BaSiO3 (P212121), Ba vacancy / r2SCAN with HSE06 band edges (remark: further charges may be stable) / number of unpaired electrons (q = -1) 1 / number of unpaired electrons (q = -2) 0.00
NaCdVO4 (Cmcm), (100) surface, ending in O over NaCdVO2, from the bulk band edges / r²SCAN / valence band maximum below the vacuum level 6.8 eV
Mn3Fe4V6O24 (P-1), (01-1)-oriented surface, O termination above half a plane of Mn2O2 and VO2 / r2SCAN+U / outward displacement of the outermost O atoms relative to the slab centre -0.17 Å
LaPt2B2C (I4/mmm), (001) surface, ending in half a plane of Pt over B / r²SCAN / outward displacement of the outermost Pt atoms relative to the slab centre -0.19 Å